DFT results

A palladium atom occupying a cobalt lattice site (Pd_Co) (next to 8 Si) in Co3VSi5 (space group I-4m2) (1 in 12) was studied in DFT (r2SCAN), where its density of states within about 0.4 eV of the Fermi level equals 0.287 states/eV per atom. Within hybrid DFT (HSE06), a thin (010)-oriented layer of CuP4 (about 7 Å thick, with Sb for the outermost P) is found to have a calculated band gap of 0.00 eV. ZnTlLiSe2 (space group C2/m) was studied in MACE-MPA-0 (machine-learned potential), where its volume equals 25.3 Å³/atom. The (100) face of Ir2Ca3B (space group C2/c) (13.4 Å film) was studied in MVS, where its work function equals 2.91 eV.